Computed values

orthorhombic Pb₄Ni (Fmmm, no. 69) by rev-vdW-DF2 -> density of states within about 0.4 eV of the Fermi level 0.600 states/eV per atom
orthorhombic Sn₂Si₂Ge₃C (Cmm2, no. 35) by DFT-PBEsol -> density of states within about 0.4 eV of the Fermi level 0.210 states/eV per atom, shear modulus (Hill average) 35.13 GPa, Young's modulus (Hill average) 91.60 GPa, highest zone-centre vibration of the computed cell 565.6 cm⁻¹, Poisson's ratio (Hill average) 0.304, Vickers hardness (empirical estimate) 5.305 GPa
orthorhombic Mo₂TiWTe₈ (Pmm2, no. 25), at 0.5 GPa by mBEEF -> density of states within about 0.4 eV of the Fermi level 0.452 states/eV per atom
orthorhombic Ru₃Mn₃Nb₂TaTi₃ (Cmm2, no. 35) by DFT-r2SCAN -> density of states within about 0.4 eV of the Fermi level 0.288 states/eV per atom, highest zone-centre vibration of the computed cell 345.8 cm⁻¹, energy of mixing from TiNbMnRu and TiTaMnRu in the P4mm structure 0.511 meV/atom
Mg2ScWS6 (R3) by SCAN+rVV10 -> density of states within about 0.4 eV of the Fermi level 0.408 states/eV per atom
Zr3C (C2/m) by r2SCAN+SOC -> density of states within about 0.4 eV of the Fermi level 0.788 states/eV per atom
TiTe2S (P21/m) by HSE06+D3(BJ) -> density of states within about 0.4 eV of the Fermi level 0.171 states/eV per atom, energy of mixing from TiS3 and TiTe3 in the P21/m structure -3.058 meV/atom
Hf2TaNb3N6 (R32) by AM05 -> density of states within about 0.4 eV of the Fermi level 0.317 states/eV per atom
1T-TiSe2 (P-3m1) by rVV10 -> density of states within about 0.4 eV of the Fermi level 0.418 states/eV per atom
trigonal CrTi₂N (P3̄m1, no. 164) by PBEsol+SOC -> density of states within about 0.4 eV of the Fermi level 0.809 states/eV per atom, largest spin moment on one atom 1.788 μB, largest orbital moment on one atom, in size 0.009 μB
orthorhombic CuAgSrSi₂ (F222, no. 22) by BEEF-vdW -> density of states within about 0.4 eV of the Fermi level 0.334 states/eV per atom
cubic In₇Au₄Sb (P4̄3m, no. 215) by DFT-HSE06 (remark: doubtful) -> density of states within about 0.4 eV of the Fermi level 0.264 states/eV per atom
trigonal GeSi₅C₅Sn (P3m1, no. 156) by DFT-HSE06 -> density of states within about 0.4 eV of the Fermi level 0.094 states/eV per atom
TaCu3 (P4/mmm) by TM -> density of states within about 0.4 eV of the Fermi level 1.327 states/eV per atom
Ti2MoAlC2 (P63mc) by DFT-HSE06 -> density of states within about 0.4 eV of the Fermi level 0.258 states/eV per atom
cubic Ga₃AlPt₄Ge₄ (P4̄3m, no. 215) by DFT (LDA) -> density of states within about 0.4 eV of the Fermi level 0.316 states/eV per atom
cubic SnZr₃ (Pm3̄m, no. 221) by HISS -> density of states within about 0.4 eV of the Fermi level 0.813 states/eV per atom
La4Au3Ge (Pmm2) by HISS -> density of states within about 0.4 eV of the Fermi level 0.695 states/eV per atom
tetragonal Al₃AgFe₂ (P4/mmm, no. 123) by DFT-r2SCAN -> density of states within about 0.4 eV of the Fermi level 0.665 states/eV per atom, spin polarisation near the Fermi level -57.47 %, largest spin moment on one atom 0.586 μB
AlNb2W3 (P2/m) by DFT-PBEsol -> density of states within about 0.4 eV of the Fermi level 0.712 states/eV per atom, highest zone-centre vibration of the computed cell 332.9 cm⁻¹
orthorhombic Ag₂AuPdSc₂ (Amm2, no. 38) by LAK -> density of states within about 0.4 eV of the Fermi level 0.433 states/eV per atom
B2 CuPd by WC -> density of states within about 0.4 eV of the Fermi level 1.187 states/eV per atom
hexagonal TiZr (P6̄m2, no. 187), 1 + 1 superlattice by DFT-r2SCAN -> density of states within about 0.4 eV of the Fermi level 1.137 states/eV per atom, Drude plasma energy (mean over directions) 3.732 eV, Drude plasma energy (in the basal plane) 3.831 eV, Drude plasma energy (along c) 3.527 eV, resistivity times mean free path, ρλ (mean over directions) 14.04 10⁻¹⁶ Ω m², resistivity times mean free path, ρλ (in the basal plane) 14.29 10⁻¹⁶ Ω m²
tetragonal Al₄Cu₄W₃Cr (I4mm, no. 107) by BEEF-vdW -> density of states within about 0.4 eV of the Fermi level 0.451 states/eV per atom, energy of mixing from CrCuAl and WCuAl in the P4/nmm structure 10.76 meV/atom
orthorhombic In₂B₄N₃P₃ (C222, no. 21) by DFT (LDA) -> density of states within about 0.4 eV of the Fermi level 0.212 states/eV per atom
hexagonal TiZrN₂ (P6̄, no. 174) by DFT-r2SCAN -> density of states within about 0.4 eV of the Fermi level 0.564 states/eV per atom
Sr4NiPtCu2P4 (Imm2), -2% biaxial strain in the (001) plane by r2SCAN+SOC -> density of states within about 0.4 eV of the Fermi level 0.322 states/eV per atom, energy relative to the unstrained cell 7.776 meV/atom, mean in-plane stress, positive in tension -3.139 GPa
orthorhombic AuPtCuMn (Pmmm, no. 47) by OFR2 -> density of states within about 0.4 eV of the Fermi level 0.268 states/eV per atom, largest spin moment on one atom 4.023 μB
B2 CoAl (Pm-3m) by DFT-PBEsol -> density of states within about 0.4 eV of the Fermi level 0.490 states/eV per atom, shear modulus (Hill average) 126.8 GPa, Young's modulus (Hill average) 312.5 GPa, elastic constant C11 320.0 GPa, elastic constant C12 131.4 GPa, elastic constant C44 154.7 GPa [lab value: Young's modulus 300 GPa]
Mg4ScAg3 (Im-3m) by DFT-r2SCAN -> density of states within about 0.4 eV of the Fermi level 0.553 states/eV per atom
CuS (P63mc), -1.2% biaxial strain in the (0001) plane by DFT-PBEsol -> density of states within about 0.4 eV of the Fermi level 0.737 states/eV per atom, energy relative to the unstrained cell 1.950 meV/atom, mean in-plane stress, positive in tension -1.425 GPa
orthorhombic AuMo₂ (Fmmm, no. 69) by DFT-r2SCAN -> density of states within about 0.4 eV of the Fermi level 0.706 states/eV per atom, highest zone-centre vibration of the computed cell 228.7 cm⁻¹